DFT results

formula & symmetry & case & functional & electron band mass [mₑ] \\
\hline
In2SeS & Pmn21 & - & LDA & 0.18 \\
PbF$_2$ & No. 19 & in the SnF$_2$ lattice & r²SCAN & 0.70 \\
α-AgSbS$_2$ & No. 15 & +0.75% [001] uniaxial strain & r²SCAN & 0.62 \\
Na$_2$S & No. 194 & - & GGA-PBE & 0.24 \\
Li$_2$TaPO$_6$ & No. 83 & - & GGA-PBE & 0.51 \\
MgSnO$_2$ & No. 99 & - & vdW-DF-cx & 0.50 \\
ordered GaSe$_{0.5}$S$_{0.5}$ & - & 2D sheet, +1% in-plane biaxial strain & PBE+SOC & 0.19 \\
AgAlSi$_2$N$_4$ & No. 82 & - & GGA-PBE & 0.33 \\